First-principles data

r²SCAN gives an O atom (bonded to 4 Zn; 3.90 Å from the defect) at interstitial H (charge +1; as a hydroxyl; nearest metals Zn at 2.4 Å, Zn at 2.4 Å, Zn at 2.5 Å, Zn at 2.7 Å and Zn at 2.8 Å) in amorphous InGaZnO_x (In/Ga/Zn molar ratio 1/1/4) (remark: such values missed their lab check; a learned potential made the glass) a ¹⁷O NMR quadrupolar coupling parameter C_Q of 2.83 MHz and an asymmetry ηQ of the quadrupole coupling tensor of 0.68.